DFT results

PW91 predicts that P(S) (site 3 of 3) in ordered MoS1.5Se0.5 in Pmn21 (dopant: P, 16.7%) has a computed gap between filled and empty levels of 0.000 eV.
HSE06 gives Cu(Ni) in CsNiCl3 in P63/mmc (dopant: Cu, 25%) a computed gap between filled and empty levels of 2.502 eV, a net spin moment of the cell of 7 μB and a largest spin moment on one atom of 1.663 μB.